First-principles data

With r²SCAN+rVV10, we obtain for Zr2GeSiO8 [C2/m] a ΔE_f of -2.9 eV/atom.
Calculations on MgMo2O4 [Fd-3m] (at 3 GPa) with BLYP yield a cell volume per atom of 11 Å³/atom.
With r²SCAN, we obtain for PdNi2Ga [P4/mmm] (with the lattice vectors of PdNi2Al) a DOS within ~0.2 eV of E_F of 0.608 states/eV per atom, an average v_F of 3.138 10⁵ m/s, a spin polarisation of the electronic states near the Fermi level of -65.16 % and a largest atomic spin magnetic moment of 0.473 Bohr magnetons.
With HSE06, we obtain for KSeO2F [P2_1/m] (+1.6% strain applied along the [100] axis) a calculated lowest direct band-gap energy E_dir of 5.225 eV, a strain energy of 0.520 meV atom⁻¹ and an applied uniaxial stress (σ > 0 for tension) of 0.506 GPa.
Calculations on CsScC2S6 [R-3] with PET-OMat-S (machine-learned potential) yield a cell volume per atom of 27 Å³/atom.
With PBEsol, we obtain for CuInAl3GaSe8 [R3m] a ΔE_f of -0.7 eV/atom.
With r²SCAN, we obtain for NbFePtPd [I-4m2] (on the lattice of VFePtPd) a net spin moment of 0.5 μ_B/atom.
With HSE06, we obtain for BaSrPdGa [R3m] a ΔE_f of -0.6 eV/atom.